Calculated properties

When the reaction N-H* + SiH2(NEt2)2 → N-SiH(NEt2)2* + H2 (first ligand exchange) on β-Si3N4(0001) with 6.0 NH2 and 6.0 NH per nm² (1.50 nm² cell) is calculated with HSE06-D3(BJ)//r²SCAN+rVV10, the computed thin-slab band gap including surface states before the reaction is 4.14 eV, the ε$_{HOMO}$ of the starting slab relative to the vacuum level is -4.87 eV, the position of the initial slab's lowest empty electronic state relative to E$_{vac}$ is -0.73 eV, the computed HOMO–LUMO gap of the thin slab at the TS (including surface states) is 4.34 eV, the computed final-state band gap E$_{g}$ of the thin slab (with surface states, without any gas-phase product) is 4.16 eV and the ε$_{HOMO}$ of the product slab relative to the vacuum level after removal of any volatile product is -4.94 eV.

When the etch step (*Si)(*SiH)2Si(OH) + HF(g) → (*Si)(*SiH)SiF(OH) + *SiH2 (HF breaking the Si-Si chain bond) on Si(110), with one H on each top Si atom (1.25 nm² cell) is calculated with HSE06-D3(BJ)//r²SCAN+rVV10 (remark: its k-points omit Γ, so the gap may be too wide), the computed band gap of the thin slab before the reaction step, including surface states is 2.50 eV, the position of the slab's highest filled level prior to reaction, with the vacuum level set to zero is -5.63 eV, the lowest unoccupied orbital energy of the initial slab on the absolute vacuum scale is -3.12 eV, the computed HOMO–LUMO gap of the thin slab at the transition state, including surface states is 2.48 eV and the computed E$_{g}$ of the thin slab with adsorbed products, surface states included is 2.49 eV.

When the etch step (*O)3SiH + HF(g) + NH3(g) → (*O)3SiF + H2(g) + NH3(g) (HF replacing H, with NH3 as the proton's relay) on α-cristobalite SiO2(101) with 4.9 Si-H per nm² (periodic slab with a lateral area of 1.63 nm²) is calculated with HSE06-D3(BJ)//r²SCAN+rVV10 (remark: the saddle covers only a later part of the step), the computed HOMO–LUMO gap of the thin slab at the transition state, including surface states is 6.09 eV.

We ran r²SCAN+rVV10 on the etch step Br2(g) → Br (on 1 Ge) + Br (on 1 Si) (Br2 breaking its Br-Br bond) on bare Si0.5Ge0.5(100), with buckled dimers (p(2×2)) (periodic slab with a lateral area of 1.22 nm²) (remark: its k-points omit Γ, so the gap may be too wide; one random arrangement of the alloy) and found that its computed band gap of the thin slab before the reaction step, including surface states is 0.57 eV and its computed E$_{g}$ of the thin slab with adsorbed products, surface states included is 0.68 eV.